rocksalt niobium carbide, N_C, 3.7% N
functional: DFT (PBEsol)
near-Fermi-level density of states (DOS, window half-width ≈ 0.4 eV): 0.364 states/eV per atom